Simulation summary

Task: estimate the HSE06 result for YScSe$_{2}$ (space group P-3m1).
Answer: calculated energy band gap 0.0 eV

Q: What does HSE06 give for a Zn$_\text{Si}$ center (site 2 of 4) in Pd$_{3}$NiSi$_{4}$ (space group Pm) (1 in every 16 substituted)?
A: The density of states within about 0.4 eV of the Fermi energy is 0.204 states/eV per atom.

Q: What does v2-sregTM give for Nb$_{3}$CN$_{2}$ (space group P2$_{1}$)?
A: The density of states within about 0.4 eV of the Fermi energy is 0.349 states/eV per atom.

Task: estimate the PET-OMAD-S (machine-learned potential) result for ordered Zr$_{0.75}$Ti$_{0.25}$Rh (space group P4/mmm).
Answer: E$_{form}$ -0.7 eV per atom